Calculated properties

1. RhSbSe$_4$, $\mathrm{I_{Se}}$ (next to 1 Rh and 2 Sb) in a sheet, 1 in 24: HSE06 hybrid DFT calculated widest gap near the Fermi level 1.109 eV, calculated gap between filled and empty levels 0.000 eV
2. Sc$_2$Pt$_5$Ge [Pbam], $\mathrm{Au_{Pt}}$ (site 2 of 3), 5% Au: r2SCAN meta-GGA density of states within about 0.4 eV of the Fermi level 0.443 states/eV per atom
3. H-phase Ti$_2$AlC, $\mathrm{Sn_{Al}}$, 25% Sn: mBEEF density of states within about 0.4 eV of the Fermi level 0.376 states/eV per atom
4. KFeCl$_4$ [P2$_1$/c]: DFT (PBEsol) hole mass (harmonic mean over directions) 2.120 m_e, largest spin moment on one atom 3.690 μB
5. BaScTe3 [C2/m], (001) surface, 8.1 Å film: HISS+SOC calculated band gap 0.89 eV
6. Sc$_2$SbS (11$\bar{2}$0) [R3m], 5.6 Å film: HSE06 hybrid DFT (remark: doubtful: it includes the strain energy of another functional's geometry) surface energy 0.97 J/m2
7. MgZn3Bi2Sb2N8 [P1]: DFT (PBEsol) (remark: doubtful) hole mass (harmonic mean over directions) 0.969 m_e
8. LaY$_2$InO [P4/mmm]: HSEsol density of states within about 0.4 eV of the Fermi level 0.566 states/eV per atom